Calculated properties

A two-dimensional structure of ZrSnS$_{4}$ [No. 10] (1 monolayer) was studied in DFT (PBEsol), where its valence band maximum below the vacuum level equals 6.53 eV. Within r²SCAN+rVV10, the (100) surface of ScTaRu2Si2 [Pmn21] (6.0 Å film) (remark: doubtful: it includes the strain energy of another functional's geometry) is found to have a surface energy per unit area of 2.75 J m-2. the hcp Rh(0001) surface (4.4 Å thick film) was studied in DFT (LDA), where its electron work function equals 5.56 eV. Measurements on Rh (Fm-3m) find a work function of 4.9 eV (polycrystal, Richardson fit with A = 100, thermionic emission). The (110) surface of zinc-blende CuCl [F-43m] (13.1 Å film) was studied in DFT (PBEsol), where its surface energy per unit area equals -0.06 J m-2. Within DFT (LDA), the neutral V$_{Ca}$ defect in SrCaGe [No. 62] (24-atom supercell) is found to have a computed largest energy gap near the Fermi level of 0.473 eV and a computed E$_{gap}$ (HOMO-LUMO) of 0.000 eV. α-CsPbBr$_{3}$ was studied in DFT (r2SCAN), where its cell length a equals 5.937 Å, its theoretical density equals 4.600 g/cm3, its average distance from each atom to its closest neighbor equals 3.215 Å and its average distance from Br to its 2 nearest neighbors equals 2.969 Å. Experiment gives it a = 5.874 Å (perovskite, high-temperature form). Experiment gives CsPbBr3 (orthorhombic, Pnma) a density of 4.86 g/cm³. Within DFT (PBEsol), the CsCl-type IrAl(110) surface (19.0 Å thick film) is found to have a density of states within about 0.2 eV of the Fermi energy of 0.239 states/eV per atom. the scheelite SrWO$_{4}$(001) surface [No. 88] (11.8 Å thick film) was studied in PET-MAD-S 1.6 (machine-learned potential), where its surface energy per unit area equals 0.54 J m-2.